First-principles data

We ran r2SCAN on MoTcFeB2 (Cmmm) and found that its max. atomic moment is 2.72 Bohr magnetons, its saturation magnetization is 0.00 T, its magnitude of the spin polarization at the Fermi level is 0.0 % and its energetic preference for ferromagnetism over the lowest-lying alternative ordering is -144 meV per magnetic atom.